[PBEsol] GaN: GaN with 3 N removed, in charge state +2, structure 4b7682: energy relative to the initial configuration = -0.16 eV
[r2SCAN] C-polar (111) surface of zinc-blende SiC with CN at two-thirds of the sites and chlorine at the rest: ionisation potential Ip = 10.4 eV, electron affinity (EA) = 8.64 eV
[PBE] LiPt [P63/mmc], (10-12) facet: surface energy = 1.27 J m-2
[rev-vdW-DF2] Br6Ca2Hg [C2/m]: ρ = 4.45 g/cm^3
[r2SCAN] PtRaSi [P213]: net magnetization = 0.00 μB/atom
[RPBE] GaGeRu2 [Fm-3m], (110) facet: RPBE molecular adsorption energy of H2 = -0.38 eV
[r2SCAN+rVV10] AsSiTa [P4/nmm]: ρ = 9.84 g/cm^3, energy relative to competing phases = -50 meV per atom, E_coh per atom = 5.98 eV atom⁻¹, N(EF) = 0.24 per eV per atom
[PBEsol barriers and modes in the five-frequency model] Sb impurity in Cu at 290 °C and +1 GPa (remark: positive pressure is hydrostatic tension): solute diffusion coefficient as log₁₀ D (D in cm²/s) = -16.95
[r2SCAN+rVV10] TlMgCl3 [Pnma]: ρ = 4.62 g/cm^3, energy relative to competing phases = 11 meV per atom, E_coh per atom = 3.46 eV atom⁻¹
[r2SCAN] AlO3Sm [Pnma], (010) facet: surface energy = 1.74 J m-2
[PBEsol] In4AsP3 with a thickness of 1.7 µm and a doping concentration of 1 × 10¹⁵ cm⁻³: ΔE vs. binaries = 4.5 meV per atom
[r2SCAN] Zr2Ga3 [Fdd2]: ρ = 7.25 g/cm^3, energy relative to competing phases = -3 meV per atom, E_coh per atom = 4.67 eV atom⁻¹, N(EF) = 0.46 per eV per atom